{"compound": "HfZrN2", "space_group": "P-6m2", "method": "PBEsol", "frequency of the lowest Γ-point optical mode (negative values denote imaginary frequencies) [cm⁻¹]": 157.7}
{"compound": "Ge2SSe3", "space_group": "C2", "system": "+1.6% strain along the [001] axis, no transverse cell relaxation", "method": "PET-MAD-S 1.6 (machine-learned potential)", "frequency of the lowest Γ-point optical mode (negative values denote imaginary frequencies) [cm⁻¹]": 61.02}